With DFT-PBE, we obtain for the (110) face of Ni3Sn2Sb2 (nickel tin antimonide) (C2/m) (11.3 Å film) (remark: doubtful: it includes the strain energy of another functional's geometry) a surface energy of 0.70 J/m². With DFT-PBEsol, we obtain for the (111) face of cuprite (cuprous oxide) (7.2 Å film) a calculated smallest direct gap of 0.599 eV. Experiment gives bulk Cu2O (cubic, Pn-3m) a band gap of 2.17 eV (298 K).